{"formula": "free-standing (101) slab of tetragonal (P42/nmc) HfO₂ with 6 cation layers", "case": "3.6 × 3.6 × 5.2 Å cell setting, adsorbate-free, 2 Hf-site Dy dopant(s) and 1 vacant O site(s) per 45 Å² cell, dopants at mid-thickness", "xc": "r2SCAN+rVV10", "remark": "not checked against measurements; the doped film is only metastable", "solution energy (taking up bixbyite Dy2O3 and giving off monoclinic HfO2) [eV per Dy]": -0.197, "absolute change in vacuum-level offset upon doping [eV]": 0.41}